{"formula": "Zr2TeS3", "sg": "C2/m", "case": "electrons", "xc": "r2SCAN + SOC", "remark": "The undoped crystal's own electrons and holes change the coefficient by 10 μV/K or more up to 10¹⁹ per cm³ at 300 K, up to 10²⁰ at 600 K and up to 10²¹ at 900 K, and the second set's often at heavier doping and lower temperature too. Those values, of which some even have their sign reversed, hang on the gap, and on giving electrons and holes the same relaxation time. r2SCAN usually makes a gap too narrow. HSE06 gives these bands a gap of 0.39 eV", "(S²σ/τ)_max at T = 300 K [×10¹⁰ W/(m K² s)]": 16, "(S²σ/τ)_max at T = 600 K [×10¹⁰ W/(m K² s)]": 41, "(S²σ/τ)_max at T = 900 K [×10¹⁰ W/(m K² s)]": 53}
{"formula": "BiZn2VO6", "sg": "P-1", "case": "conduction electrons", "xc": "HSE06 + SOC", "Seebeck coefficient at 900 K and a carrier concentration of 1e+18 cm⁻³ [μV/K]": -811, "Seebeck coefficient at 900 K and a carrier concentration of 1e+19 cm⁻³ [μV/K]": -612, "Seebeck coefficient at 900 K and a carrier concentration of 1e+20 cm⁻³ [μV/K]": -414, "Seebeck coefficient at 900 K and a carrier concentration of 1e+21 cm⁻³ [μV/K]": -214}